Calculated properties

At the r²SCAN+D3(BJ)-ATM level, V substituting for In in delafossite AgInO2 (space group R-3m) (1 in 7) shows a substitution energy of -1.71 eV.